## InGaZnO4 (amorphous, quench rate = 270 K/ps), metal with a share of the trapped electrons at interstitial H (charge -1; with two electrons trapped on metals)
LAK ΔSCF on r2SCAN geometries results
remark: not checked against measurements; a learned potential made the glass; most sites may ionize in a larger cell; some sites include a lasting rearrangement of the glass; most sites are probably less stable than at charge +1
scatter (1σ) of the core-level Zn 2p binding-energy shift (over 7 sites where that is Zn): 0.40 eV